Calculated properties

PBEsol predicts that the (100) face of tetragonal hafnium oxide (thickness t = 5.3 Å) has an ionization energy of 4.65 eV.
PET-OMat-S (machine-learned potential) predicts that hexagonal germanium carbide (P-6m2) (remark: doubtful: it includes the strain energy of another functional's geometry) has an energy of formation of 0.79 eV/atom.